DFT results

La2Ni3Ge (space group P-6m2)
functional: HISS+SOC
average DOS within approximately ±0.2 eV of the Fermi level: 0.393 states/eV per atom

Rb$_{2}$NaP (space group P6$_{3}$/mmc), (0001) biaxial strain, ε = +0.75%
functional: LDA
theoretical lowest direct bandgap: 0.350 eV

ω-Ti
functional: PET-MAD-S 1.6 (machine-learned potential)
lowest ω$_{opt}$(Γ) (< 0 if imaginary): 146.2 1/cm

La$_{2}$AlGe (space group Amm2)
functional: HSE06
ΔH$_{f}$: -0.8 eV/atom

ordered Ga$_{0.5}$Al$_{0.5}$P$_{0.25}$Sb$_{0.25}$As$_{0.5}$ (space group Fmm2)
functional: PBEsol
directional harmonic mean hole mass ⟨1/m$_{h}$*⟩⁻¹: 0.171 m₀
G$_{H}$: 39.52 GPa
VRH Young's modulus: 99.51 GPa
maximum zone-centre phonon frequency ω$_{max}$ of the modelled cell: 406.9 1/cm
enthalpy of mixing ΔH$_{mix}$ from the Fmm2 end members Ga$_{2}$Al$_{2}$PAs$_{3}$ and Ga$_{2}$Al$_{2}$PSb$_{3}$: 8.764 meV/atom
ν$_{H}$: 0.259

Mg$_{2}$OS (space group Pmmn), +1.6% biaxial strain parallel to (001), zero out-of-plane strain
functional: r2SCAN
strain energy: 5.149 meV/atom
average in-plane normal stress (+ tensile, − compressive): 3.782 GPa

PbV$_{2}$O$_{6}$ (space group C2/m)
functional: PET-OMat-S (machine-learned potential)
lowest ω$_{opt}$(Γ) (< 0 if imaginary): 66.85 1/cm

La2Ag2Al (space group Immm)
functional: HSE06
lowest ω$_{opt}$(Γ) (< 0 if imaginary): 59.34 1/cm